ωB97X-D3(BJ) run on gaseous Cu(acac)(PF3)⁺, doublet, cation of: (acetylacetonato)(trifluorophosphine)copper finished: charge on the Cu atom from Hirshfeld population analysis (HPA) = 0.40 e, net Hirshfeld charge on the acetylacetonato ligand = 0.41 e, Hirshfeld charge on coordinated phosphorus trifluoride = 0.19 e, Hirshfeld ρ_s(Cu) = 0.01, Hirshfeld spin population on the acetylacetonato ligand = 0.98, Hirshfeld spin population on the trifluorophosphine ligand = 0.00
ωB97X-D3(BJ) run on gaseous CuCp(PF3)⁺, doublet, cation of: (cyclopentadienyl)(trifluorophosphine)copper finished: charge on the Cu atom from Hirshfeld population analysis (HPA) = 0.43 e, q_Hirshfeld(Cp) = 0.34 e, Hirshfeld charge on coordinated phosphorus trifluoride = 0.23 e, Hirshfeld ρ_s(Cu) = 0.16, total Hirshfeld spin population of the C5H5 fragment = 0.81, Hirshfeld spin population on the trifluorophosphine ligand = 0.02
ωB97X-D3(BJ) run on gaseous CuCp(CO), name: carbonyl(cyclopentadienyl)copper finished: charge on the Cu atom from Hirshfeld population analysis (HPA) = 0.39 e, q_Hirshfeld(Cp) = -0.36 e, Hirshfeld fragment charge of CO = -0.03 e
ωB97X-D3(BJ) run on gaseous Cu(OMe)2, name: dimethoxocopper finished: charge on the Cu atom from Hirshfeld population analysis (HPA) = 0.59 e, Hirshfeld charge per OMe ligand = -0.29 e, Hirshfeld ρ_s(Cu) = 0.48, Hirshfeld spin population ρ_s of each OCH₃ ligand = 0.26
ωB97X-D3(BJ) run on gaseous CuCl(CNMe)⁺, doublet, cation of: chloro(methyl isocyanide)copper finished: charge on the Cu atom from Hirshfeld population analysis (HPA) = 0.65 e, charge on the Cl atom from Hirshfeld population analysis (HPA) = 0.01 e, Hirshfeld charge on the methyl isocyanide ligand = 0.34 e, Hirshfeld ρ_s(Cu) = 0.42, Hirshfeld ρ_s(Cl) = 0.57, Hirshfeld spin population on the methyl isocyanide ligand = 0.02
ωB97X-D3(BJ) run on gaseous CuCp(NMe3), name: (cyclopentadienyl)(trimethylamine)copper finished: charge on the Cu atom from Hirshfeld population analysis (HPA) = 0.31 e, q_Hirshfeld(Cp) = -0.49 e, Hirshfeld charge on the trimethylamine ligand = 0.19 e
ωB97X-D3(BJ) run on gaseous CuCp, name: (cyclopentadienyl)copper finished: charge on the Cu atom from Hirshfeld population analysis (HPA) = 0.46 e, q_Hirshfeld(Cp) = -0.46 e
ωB97X-D3(BJ) run on gaseous CuI2⁻, singlet, anion of: copper diiodide finished: charge on the Cu atom from Hirshfeld population analysis (HPA) = 0.08 e, net charge on each I atom from Hirshfeld population analysis = -0.54 e
ωB97X-D3(BJ) run on gaseous CuO⁺, triplet, cation of: copper monoxide finished: charge on the Cu atom from Hirshfeld population analysis (HPA) = 0.90 e, charge on the O atom from Hirshfeld population analysis (HPA) = 0.10 e, Hirshfeld ρ_s(Cu) = 0.27, Hirshfeld ρ_s(O) = 1.73
ωB97X-D3(BJ) run on gaseous CuMe2⁺, singlet, rearranged, cation of: dimethylcopper finished: charge on the Cu atom from Hirshfeld population analysis (HPA) = 0.75 e
ωB97X-D3(BJ) run on gaseous Cu(OH)(Me-amd)⁺, triplet, cation of: (N,N'-dimethylacetamidinato)(hydroxo)copper (remark: a ground state's spin is unsure) finished: charge on the Cu atom from Hirshfeld population analysis (HPA) = 0.64 e, Hirshfeld charge on the OH ligand = -0.20 e, Hirshfeld charge on the N,N'-dimethylacetamidinato ligand = 0.56 e, Hirshfeld ρ_s(Cu) = 0.58, Hirshfeld fragment spin population ρ_spin of the hydroxo ligand = 0.35, Hirshfeld spin population on the N,N'-dimethylacetamidinato ligand = 1.07
ωB97X-D3(BJ) run on gaseous CuCl⁺, doublet, cation of: copper monochloride finished: charge on the Cu atom from Hirshfeld population analysis (HPA) = 0.82 e, charge on the Cl atom from Hirshfeld population analysis (HPA) = 0.18 e, Hirshfeld ρ_s(Cu) = 0.23, Hirshfeld ρ_s(Cl) = 0.77
ωB97X-D3(BJ) run on gaseous CuFCl⁻, singlet, anion of: chlorofluorocopper finished: charge on the Cu atom from Hirshfeld population analysis (HPA) = 0.11 e, charge on the F atom from Hirshfeld population analysis (HPA) = -0.54 e, charge on the Cl atom from Hirshfeld population analysis (HPA) = -0.56 e
ωB97X-D3(BJ) run on gaseous CuH2⁻, singlet, anion of: copper dihydride finished: charge on the Cu atom from Hirshfeld population analysis (HPA) = -0.28 e, net charge on each H atom from Hirshfeld population analysis = -0.36 e
ωB97X-D3(BJ) run on gaseous CuCl(PMe3), name: chloro(trimethylphosphine)copper finished: charge on the Cu atom from Hirshfeld population analysis (HPA) = 0.21 e, charge on the Cl atom from Hirshfeld population analysis (HPA) = -0.48 e, Hirshfeld charge on the trimethylphosphine ligand = 0.27 e
ωB97X-D3(BJ) run on gaseous Cu(CO), name: carbonylcopper finished: charge on the Cu atom from Hirshfeld population analysis (HPA) = 0.06 e, Hirshfeld fragment charge of CO = -0.06 e, Hirshfeld ρ_s(Cu) = 0.79, sum of Hirshfeld spin populations on C and O of the carbonyl ligand = 0.21
ωB97X-D3(BJ) run on gaseous CuI2, name: copper diiodide finished: charge on the Cu atom from Hirshfeld population analysis (HPA) = 0.33 e, net charge on each I atom from Hirshfeld population analysis = -0.16 e, Hirshfeld ρ_s(Cu) = 0.33, unpaired spin population on each iodine from Hirshfeld analysis = 0.34
ωB97X-D3(BJ) run on gaseous CuCp(NMe3)⁻, doublet, in loosely held pieces, anion of: (cyclopentadienyl)(trimethylamine)copper (remark: the ion is at best metastable) finished: charge on the Cu atom from Hirshfeld population analysis (HPA) = -0.21 e, Hirshfeld ρ_s(Cu) = 0.89
ωB97X-D3(BJ) run on gaseous CuH(dmap), name: (1-dimethylamino-2-propoxo)hydridocopper finished: charge on the Cu atom from Hirshfeld population analysis (HPA) = 0.47 e, q_Hirshfeld(terminal H on central Cu) = -0.25 e, Hirshfeld charge on the 1-dimethylamino-2-propoxo ligand = -0.22 e, Hirshfeld ρ_s(Cu) = 0.72, Hirshfeld ρ_s of the terminal H at the central Cu = 0.07, Hirshfeld spin population on the 1-dimethylamino-2-propoxo ligand = 0.21
ωB97X-D3(BJ) run on gaseous Cu(OiPr)⁻, doublet, anion of: isopropoxocopper finished: charge on the Cu atom from Hirshfeld population analysis (HPA) = -0.33 e, sum of Hirshfeld atomic charges over the isopropoxido ligand = -0.67 e, Hirshfeld ρ_s(Cu) = 0.91, net spin on the OCH(CH₃)₂ ligand by Hirshfeld partitioning = 0.09
ωB97X-D3(BJ) run on gaseous Cu(OMe)⁺, doublet, cation of: methoxocopper finished: charge on the Cu atom from Hirshfeld population analysis (HPA) = 0.77 e, charge on the MeO ligand from Hirshfeld population analysis = 0.23 e, Hirshfeld ρ_s(Cu) = 0.08, sum of Hirshfeld atomic spin populations over the methoxo ligand = 0.92
ωB97X-D3(BJ) run on gaseous CuF(OH)⁻, singlet, anion of: fluoro(hydroxo)copper finished: charge on the Cu atom from Hirshfeld population analysis (HPA) = 0.08 e, charge on the F atom from Hirshfeld population analysis (HPA) = -0.55 e, Hirshfeld charge on the OH ligand = -0.53 e
ωB97X-D3(BJ) run on gaseous Cu(acac)(C2H4)⁺, doublet, cation of: (acetylacetonato)(ethylene)copper finished: charge on the Cu atom from Hirshfeld population analysis (HPA) = 0.47 e, net Hirshfeld charge on the acetylacetonato ligand = 0.41 e, Hirshfeld group charge of the ethene (C2H4) moiety = 0.12 e, Hirshfeld ρ_s(Cu) = 0.02, Hirshfeld spin population on the acetylacetonato ligand = 0.98, Hirshfeld spin population on the ethylene ligand = 0.00
ωB97X-D3(BJ) run on gaseous CuMe, name: methylcopper finished: charge on the Cu atom from Hirshfeld population analysis (HPA) = 0.28 e, methyl ligand charge (Hirshfeld) = -0.28 e